First-principles data

formula & case & theory & remark & ⁷¹Ga QCC (C_Q) [MHz] & asymmetry parameter η of the electric field gradient tensor \\
\hline
InGaZnO$_4$ with an amorphous structure & Ga atom (bonded to 4 O; to 5 O without the defect; 3.48 Å from the defect) at an O vacancy (charge +2; the missing O was bonded to 1 In, 1 Ga and 1 Zn; nearest metals Ga at 2.1 Å, Zn at 2.1 Å, In at 2.5 Å, Ga at 3.0 Å and Zn at 3.4 Å) & DFT (r2SCAN) & such values missed their lab check; a learned potential made the glass & 28.1 & 0.61 \\